Compound & Symmetry & System & Theory & Remark & Result & expt. \\
\hline
spinel Fe2MgO4 & - & - & PBE+U & not the ground state & largest local magnetic moment (spin contribution) 4.166 μB & ordered moment 2.48 μB (spinel, for Fe, Fe3+ on octahedral B site, 14 mol% Mg on A sites, neutron diffraction) \\
InN5Y4(0 1 0) slab & Immm & 4.8 Å thick film & PBEsol & - & valence band maximum below the vacuum level 3.4 eV & - \\
C2TiW & P-6m2 & - & rSCAN & - & density of states within about 0.4 eV of the Fermi energy 0.377 states/eV per atom & - \\
1T-TaS2 & P-3m1 & sheet, 1 layer & LDA (VWN) & - & density of states within about 0.2 eV of the Fermi energy 0.504 states/eV per atom & - \\
Al4TaTi(0 1 0) slab & Amm2 & 3.9 Å thick film & r2SCAN & - & surface energy σ 2.0 J/m^2 & - \\
ZrO2 & P42/nmc & (100) surface, 5.4 Å film & PBEsol & - & E_vac − E_CBM 2.2 eV & ZrO2 (phase not stated): electron affinity 2.4 eV \\
In4AlAs5 & Cm & (010) surface, 8.6 Å film & PET-OMat-S (machine-learned potential) & - & surface energy σ 0.5 J/m^2 & - \\
W4S7Se & Pm & Ga substituting for W (site 3 of 4), 12.5% Ga & PBE+D3(BJ) & - & unit-cell parameter a 5.568 angstrom; lattice parameter b 3.216 angstrom; lattice parameter c 12.07 angstrom; average nearest-neighbor distance at the 6-coordinate dopant site 2.450 angstrom; atomic volume change ΔΩ/Ω_0 1.762 % & - \\
Si2Zr(0 0 1) slab & Cmcm & 9.2 Å thick film & PBE & - & WF 4.3 eV & Si2Zr (Cmcm): work function 3.95 eV \\
CuPt & - & (11-20) surface slab, ~10 Å thick ({110} of the parent cubic lattice), outermost Cu replaced by Co & r2SCAN & - & net magnetic moment μ 0.4 μB/atom & - \\
r-BN & R3m & 2D slab, 3-layer stack & HSE06@PBE & doubtful & valence band maximum below the vacuum level 6.4 eV & - \\
BeCdP4Sn2 & I-4 & Sb at the Sn position (site 1 of 2), substitution level 1/8 & r²SCAN+D3(BJ) & - & calculated max. energy gap near E_F 0.998 eV; calculated HOMO-LUMO gap 0.000 eV & - \\